Relaxed structures from a DFT study of Ga at the Σ17 (530)[001] symmetric tilt grain boundary in bcc Mo

They can include metastable forms and reference structures, such as a clean host or a free molecule. Learned potentials proposed many of the starting structures, and made any amorphous part.

A slab (1 Ga and 143 Mo atoms), relaxed in r2SCAN with the first 24 atoms held:
144
Lattice="9.4523 0 0 4.7262 9.186 0 0 0 38.2" pbc="T T F"
Mo 6.023 6.921 17.161
Mo 9.173 6.921 17.161
Mo 12.324 6.921 17.161
Mo 4.504 4.785 17.497
Mo 7.655 4.785 17.497
Mo 10.805 4.785 17.497
Mo 2.467 2.535 18.453
Mo 5.617 2.535 18.453
Mo 8.768 2.535 18.453
Mo 0.922 0.34 18.576
Mo 4.073 0.34 18.576
Mo 7.224 0.34 18.576
Mo 3.309 4.919 19.626
Mo 6.46 4.919 19.626
Mo 9.611 4.919 19.626
Mo 4.865 7.111 19.786
Mo 8.016 7.111 19.786
Mo 11.166 7.111 19.786
Mo 2.136 0.156 20.697
Mo 5.287 0.156 20.697
Mo 8.438 0.156 20.697
Mo 3.657 2.296 21.05
Mo 6.808 2.296 21.05
Mo 9.958 2.296 21.05
Mo 4.355 4.058 6.493
Mo 7.505 4.057 6.492
Mo 10.656 4.057 6.492
Mo 2.774 2.099 6.912
Mo 5.925 2.099 6.912
Mo 9.076 2.099 6.912
Mo 5.923 9.106 7.47
Mo 9.074 9.106 7.469
Mo 12.225 9.106 7.47
Mo 4.346 6.978 7.933
Mo 7.497 6.979 7.933
Mo 10.648 6.979 7.933
Mo 2.773 4.778 8.415
Mo 5.924 4.778 8.415
Mo 9.075 4.778 8.415
Mo 4.35 2.586 9.036
Mo 7.5 2.586 9.036
Mo 10.651 2.586 9.036
Mo 2.771 0.433 9.539
Mo 5.921 0.432 9.539
Mo 9.072 0.433 9.539
Mo 5.923 7.447 10.055
Mo 9.074 7.447 10.055
Mo 12.225 7.448 10.055
Mo 4.351 5.302 10.602
Mo 7.502 5.302 10.603
Mo 10.653 5.302 10.603
Mo 2.771 3.144 11.17
Mo 5.922 3.144 11.17
Mo 9.073 3.144 11.17
Mo 1.196 0.974 11.714
Mo 4.346 0.974 11.713
Mo 7.497 0.974 11.713
Mo 4.347 8.009 12.229
Mo 7.497 8.01 12.229
Mo 10.648 8.009 12.229
Mo 5.926 5.856 12.776
Mo 9.077 5.856 12.776
Mo 12.228 5.856 12.776
Mo 4.349 3.685 13.319
Mo 7.5 3.685 13.319
Mo 10.65 3.685 13.319
Mo 2.766 1.529 13.871
Mo 5.917 1.529 13.871
Mo 9.068 1.529 13.871
Mo 5.919 8.548 14.402
Mo 9.07 8.548 14.402
Mo 12.221 8.548 14.402
Mo 4.373 6.406 14.927
Mo 7.524 6.406 14.927
Mo 10.675 6.406 14.927
Mo 2.802 4.208 15.452
Mo 5.952 4.208 15.452
Mo 9.103 4.208 15.452
Mo 1.131 2.083 16.061
Mo 4.282 2.083 16.061
Mo 7.433 2.083 16.062
Mo 7.426 9.074 16.515
Mo 10.576 9.075 16.515
Mo 13.727 9.075 16.515
Mo 5.071 4.441 21.679
Mo 8.222 4.441 21.68
Mo 11.373 4.441 21.68
Mo 9.803 6.641 22.145
Mo 3.501 6.641 22.152
Mo 6.653 6.641 22.151
Mo 5.162 8.763 22.741
Mo 8.312 8.768 22.748
Mo 11.465 8.769 22.747
Mo 2.009 1.774 23.277
Mo 5.16 1.775 23.279
Mo 8.313 1.775 23.278
Mo 3.558 3.918 23.8
Mo 6.709 3.918 23.799
Mo 9.86 3.925 23.798
Mo 5.13 6.084 24.331
Mo 8.281 6.084 24.329
Mo 11.431 6.085 24.329
Mo 6.712 8.242 24.89
Mo 9.863 8.237 24.884
Mo 13.013 8.242 24.89
Mo 3.565 1.226 25.432
Mo 6.714 1.226 25.431
Mo 9.865 1.23 25.417
Mo 1.984 3.377 25.966
Mo 5.133 3.381 25.973
Mo 8.282 3.379 25.97
Mo 3.559 5.531 26.489
Mo 6.707 5.531 26.488
Mo 9.859 5.54 26.506
Mo 5.133 7.703 27.039
Mo 8.286 7.698 27.035
Mo 11.434 7.701 27.037
Mo 1.982 0.67 27.597
Mo 5.138 0.666 27.578
Mo 8.293 0.668 27.597
Mo 9.86 2.821 28.145
Mo 3.562 2.827 28.152
Mo 6.702 2.826 28.151
Mo 5.13 4.986 28.67
Mo 8.279 4.99 28.653
Mo 11.435 4.99 28.652
Mo 6.707 7.135 29.175
Mo 13.015 7.136 29.175
Mo 9.858 7.173 29.218
Mo 3.536 0.163 29.749
Mo 0.408 0.151 29.812
Mo 6.73 0.165 29.756
Mo 5.135 2.28 30.264
Mo 1.966 2.386 30.257
Mo 8.302 2.383 30.258
Mo 9.853 4.449 30.75
Mo 3.561 4.48 30.75
Mo 6.702 4.481 30.751
Mo 8.268 6.591 31.245
Mo 11.455 6.598 31.236
Mo 5.134 6.677 31.277
Mo 6.748 8.634 31.704
Mo 12.974 8.646 31.706
Ga 9.857 8.72 31.81

A slab (1 Ga and 144 Mo atoms), relaxed in r2SCAN with the first 24 atoms held:
145
Lattice="9.4523 0 0 4.7262 9.186 0 0 0 38.2" pbc="T T F"
Mo 6.023 6.921 17.161
Mo 9.173 6.921 17.161
Mo 12.324 6.921 17.161
Mo 4.504 4.785 17.497
Mo 7.655 4.785 17.497
Mo 10.805 4.785 17.497
Mo 2.467 2.535 18.453
Mo 5.617 2.535 18.453
Mo 8.768 2.535 18.453
Mo 0.922 0.34 18.576
Mo 4.073 0.34 18.576
Mo 7.224 0.34 18.576
Mo 3.309 4.919 19.626
Mo 6.46 4.919 19.626
Mo 9.611 4.919 19.626
Mo 4.865 7.111 19.786
Mo 8.016 7.111 19.786
Mo 11.166 7.111 19.786
Mo 2.136 0.156 20.697
Mo 5.287 0.156 20.697
Mo 8.438 0.156 20.697
Mo 3.657 2.296 21.05
Mo 6.808 2.296 21.05
Mo 9.958 2.296 21.05
Mo 4.354 4.056 6.493
Mo 7.505 4.055 6.492
Mo 10.655 4.055 6.492
Mo 2.773 2.098 6.912
Mo 5.924 2.098 6.912
Mo 9.075 2.098 6.912
Mo 5.922 9.105 7.471
Mo 9.073 9.105 7.471
Mo 12.224 9.105 7.471
Mo 4.345 6.976 7.935
Mo 7.496 6.976 7.935
Mo 10.647 6.976 7.935
Mo 2.772 4.776 8.416
Mo 5.923 4.776 8.416
Mo 9.074 4.776 8.416
Mo 4.349 2.583 9.036
Mo 7.5 2.583 9.037
Mo 10.65 2.583 9.036
Mo 2.77 0.431 9.54
Mo 5.921 0.431 9.54
Mo 9.072 0.431 9.54
Mo 5.922 7.445 10.055
Mo 9.073 7.445 10.055
Mo 12.224 7.445 10.055
Mo 4.35 5.3 10.603
Mo 7.501 5.3 10.603
Mo 10.652 5.3 10.603
Mo 2.771 3.142 11.171
Mo 5.922 3.142 11.171
Mo 9.072 3.142 11.171
Mo 1.195 0.972 11.714
Mo 4.346 0.972 11.714
Mo 7.497 0.972 11.714
Mo 4.346 8.008 12.229
Mo 7.497 8.008 12.23
Mo 10.648 8.008 12.229
Mo 5.926 5.855 12.777
Mo 9.076 5.855 12.777
Mo 12.227 5.855 12.777
Mo 4.348 3.684 13.319
Mo 7.499 3.684 13.319
Mo 10.65 3.684 13.319
Mo 2.766 1.528 13.872
Mo 5.916 1.528 13.872
Mo 9.067 1.528 13.872
Mo 5.919 8.547 14.402
Mo 9.069 8.547 14.402
Mo 12.22 8.547 14.402
Mo 4.373 6.405 14.927
Mo 7.523 6.405 14.927
Mo 10.674 6.405 14.927
Mo 2.802 4.207 15.453
Mo 5.953 4.207 15.453
Mo 9.103 4.207 15.453
Mo 1.131 2.083 16.062
Mo 4.282 2.083 16.062
Mo 7.433 2.082 16.062
Mo 7.426 9.074 16.515
Mo 10.577 9.074 16.515
Mo 13.728 9.074 16.515
Mo 5.072 4.443 21.68
Mo 8.222 4.443 21.681
Mo 11.374 4.443 21.68
Mo 3.502 6.642 22.146
Mo 6.652 6.641 22.145
Mo 9.803 6.64 22.148
Mo 5.164 8.768 22.746
Mo 8.314 8.766 22.745
Mo 11.465 8.766 22.745
Mo 2.008 1.775 23.276
Mo 5.16 1.777 23.277
Mo 8.311 1.775 23.277
Mo 3.557 3.921 23.799
Mo 6.71 3.921 23.799
Mo 9.859 3.919 23.801
Mo 5.131 6.086 24.328
Mo 8.281 6.085 24.332
Mo 11.432 6.085 24.331
Mo 6.713 8.24 24.884
Mo 9.863 8.239 24.883
Mo 13.014 8.241 24.885
Mo 3.563 1.225 25.422
Mo 6.714 1.226 25.423
Mo 9.865 1.227 25.427
Mo 1.984 3.384 25.973
Mo 5.135 3.389 25.973
Mo 8.285 3.385 25.972
Mo 3.556 5.536 26.493
Mo 6.71 5.536 26.494
Mo 9.86 5.528 26.492
Mo 5.133 7.703 27.037
Mo 8.284 7.699 27.038
Mo 11.434 7.697 27.036
Mo 1.994 0.678 27.592
Mo 5.137 0.667 27.585
Mo 8.28 0.678 27.591
Mo 3.568 2.822 28.131
Mo 6.7 2.821 28.133
Mo 9.859 2.821 28.15
Mo 5.131 5.007 28.677
Mo 8.283 4.984 28.677
Mo 11.433 4.984 28.677
Mo 9.863 7.124 29.171
Mo 13.002 7.149 29.179
Mo 6.72 7.151 29.18
Mo 0.41 0.137 29.763
Mo 3.568 0.146 29.784
Mo 6.7 0.142 29.783
Mo 5.133 2.355 30.229
Mo 2.048 2.333 30.27
Mo 8.22 2.334 30.275
Mo 3.558 4.506 30.741
Mo 6.708 4.503 30.746
Mo 9.856 4.439 30.806
Mo 8.307 6.632 31.279
Mo 11.415 6.635 31.285
Mo 5.137 6.696 31.286
Mo 9.86 8.583 31.73
Mo 6.704 8.724 31.724
Mo 13.02 8.717 31.723
Ga 9.86 1.687 32.208

A slab (1 Ga and 143 Mo atoms), relaxed in r2SCAN with the first 24 atoms held:
144
Lattice="9.4523 0 0 4.7262 9.186 0 0 0 38.2" pbc="T T F"
Mo 6.023 6.921 17.161
Mo 9.173 6.921 17.161
Mo 12.324 6.921 17.161
Mo 4.504 4.785 17.497
Mo 7.655 4.785 17.497
Mo 10.805 4.785 17.497
Mo 2.467 2.535 18.453
Mo 5.617 2.535 18.453
Mo 8.768 2.535 18.453
Mo 0.922 0.34 18.576
Mo 4.073 0.34 18.576
Mo 7.224 0.34 18.576
Mo 3.309 4.919 19.626
Mo 6.46 4.919 19.626
Mo 9.611 4.919 19.626
Mo 4.865 7.111 19.786
Mo 8.016 7.111 19.786
Mo 11.166 7.111 19.786
Mo 2.136 0.156 20.697
Mo 5.287 0.156 20.697
Mo 8.438 0.156 20.697
Mo 3.657 2.296 21.05
Mo 6.808 2.296 21.05
Mo 9.958 2.296 21.05
Mo 4.354 4.058 6.492
Mo 7.505 4.057 6.492
Mo 10.656 4.058 6.492
Mo 2.774 2.1 6.912
Mo 5.925 2.1 6.912
Mo 9.075 2.1 6.911
Mo 5.923 9.107 7.47
Mo 9.074 9.107 7.47
Mo 12.224 9.107 7.47
Mo 4.346 6.978 7.934
Mo 7.496 6.978 7.933
Mo 10.647 6.978 7.933
Mo 2.773 4.778 8.415
Mo 5.924 4.778 8.415
Mo 9.074 4.778 8.415
Mo 4.349 2.585 9.036
Mo 7.5 2.585 9.036
Mo 10.65 2.585 9.036
Mo 2.77 0.432 9.539
Mo 5.921 0.432 9.539
Mo 9.072 0.432 9.539
Mo 5.922 7.447 10.055
Mo 9.073 7.447 10.055
Mo 12.224 7.447 10.055
Mo 4.351 5.301 10.602
Mo 7.502 5.301 10.602
Mo 10.652 5.301 10.602
Mo 2.771 3.144 11.17
Mo 5.922 3.144 11.17
Mo 9.073 3.144 11.17
Mo 1.195 0.974 11.714
Mo 4.346 0.974 11.714
Mo 7.497 0.974 11.714
Mo 4.346 8.009 12.229
Mo 7.497 8.009 12.229
Mo 10.648 8.009 12.229
Mo 5.926 5.856 12.776
Mo 9.077 5.856 12.776
Mo 12.227 5.856 12.776
Mo 4.348 3.685 13.319
Mo 7.499 3.685 13.318
Mo 10.65 3.685 13.319
Mo 2.765 1.529 13.871
Mo 5.916 1.529 13.871
Mo 9.067 1.529 13.871
Mo 5.919 8.549 14.402
Mo 9.07 8.548 14.402
Mo 12.221 8.548 14.402
Mo 4.373 6.406 14.927
Mo 7.524 6.406 14.927
Mo 10.675 6.406 14.927
Mo 2.802 4.208 15.452
Mo 5.953 4.208 15.453
Mo 9.104 4.209 15.453
Mo 1.131 2.083 16.062
Mo 4.282 2.083 16.062
Mo 7.432 2.083 16.061
Mo 7.426 9.075 16.515
Mo 10.577 9.075 16.515
Mo 13.727 9.075 16.515
Mo 5.072 4.44 21.673
Mo 8.223 4.443 21.681
Mo 11.374 4.444 21.681
Mo 3.501 6.642 22.148
Mo 6.649 6.641 22.148
Mo 9.801 6.641 22.151
Mo 5.161 8.774 22.747
Mo 8.312 8.768 22.746
Mo 11.463 8.768 22.747
Mo 2.009 1.776 23.278
Mo 5.16 1.777 23.274
Mo 8.31 1.775 23.278
Mo 3.557 3.924 23.804
Mo 6.708 3.923 23.804
Mo 9.86 3.917 23.798
Mo 5.13 6.088 24.32
Mo 8.281 6.086 24.334
Mo 11.43 6.086 24.333
Mo 6.711 8.237 24.884
Mo 9.862 8.245 24.885
Mo 13.012 8.238 24.884
Mo 3.562 1.232 25.423
Mo 6.712 1.232 25.424
Mo 9.863 1.235 25.441
Mo 1.979 3.383 25.972
Mo 5.133 3.387 25.977
Mo 8.286 3.384 25.972
Mo 3.558 5.534 26.495
Mo 6.704 5.534 26.494
Mo 9.859 5.531 26.475
Mo 5.132 7.699 27.033
Mo 8.283 7.708 27.03
Mo 11.436 7.708 27.03
Mo 1.989 0.674 27.583
Mo 5.135 0.672 27.602
Mo 8.284 0.674 27.581
Mo 3.554 2.821 28.144
Mo 6.71 2.821 28.142
Mo 9.859 2.855 28.187
Mo 8.272 4.996 28.645
Mo 11.442 4.998 28.645
Mo 5.131 4.993 28.684
Mo 9.86 7.114 29.167
Mo 6.707 7.158 29.169
Mo 13.014 7.159 29.169
Mo 0.407 0.142 29.785
Mo 3.565 0.163 29.772
Mo 6.698 0.165 29.772
Mo 2.014 2.304 30.228
Mo 8.248 2.296 30.233
Mo 5.131 2.373 30.262
Mo 3.512 4.474 30.734
Mo 6.751 4.47 30.732
Ga 9.853 4.426 30.93
Mo 5.133 6.67 31.296
Mo 8.275 6.722 31.261
Mo 11.438 6.724 31.264
Mo 6.688 8.606 31.742
Mo 13.033 8.609 31.738
Mo 9.86 8.68 31.698
